Pd4RhY5 (P4/mmm), (101)-oriented surface, 10.1 Å slab / vdW-DF3-opt2 / mean density of states in a window of roughly ±0.2 eV centred on EF: 0.574 states/eV per atom
hexagonal GeSb4Te7, W replacing Sb (site 2 of 2), 1/16 substitution / DFT (PBEsol) (remark: doubtful: it includes the strain energy of another functional's geometry) / ΔE_sub: 2.21 eV
Ir3Mg2Sb, slab model of the (10-10) surface, thickness t ≈ 8 Å (ordered-cell indices) / optB88-vdW / workfunction: 4.42 eV
Cd3Hg3MgS7 (P1) / SCAN+rVV10 / calculated maximum gap around the Fermi energy: 0.701 eV / calculated HOMO-LUMO energy gap ΔEHL: 0.701 eV
Sr2Mg2SiGe (P4mm), neutral Si vacancy, 24-atom cell / HISS / mean density of states in a window of roughly ±0.4 eV centred on EF: 0.277 states/eV per atom
TiTaNbIr (F-43m), (110) surface, 8.9 Å film / DFT-LDA / workfunction: 4.20 eV
CoNi5Pd (R3m), (11-20)-oriented surface, 6.3 Å slab / vdW-DF-C09 / mean density of states in a window of roughly ±0.2 eV centred on EF: 1.589 states/eV per atom / spin polarization ratio near the Fermi energy: -75.83 % / largest atomic spin magnetic moment: 1.888 μ_B
In3P2As (Pmn21), (100) surface, 8.4 Å film / r2SCAN meta-GGA / surface energy: 0.65 J/m^2
Al3Ga2IrSc3 (P-62m) / HSE06 hybrid DFT (remark: doubtful: it includes the strain energy of another functional's geometry) / E_form: -0.91 eV atom⁻¹
α-MoB2 (P6/mmm), Nb substituting for Mo, 5.56% Nb / r2SCAN meta-GGA / lattice parameter a: 3.026 Å / c: 3.328 Å / average distance from the impurity site to the 12 nearest atoms: 2.429 Å / volume change per atom: 0.467 %
W3MoRu12 (Pmm2), neutral Ru vacancy (site 5 of 8), 32-atom cell, from the pure elements / r2SCAN meta-GGA / formation enthalpy: 2.73 eV
Al3Fe4Mn (P4/mmm), Zn replacing Al (8-fold site), 1/12 substitution / r2SCAN meta-GGA / mean density of states in a window of roughly ±0.4 eV centred on EF: 0.956 states/eV per atom / spin polarization ratio near the Fermi energy: -36.99 % / net spin magnetisation per cell: 28.98 μ_B / largest atomic spin magnetic moment: 2.037 μ_B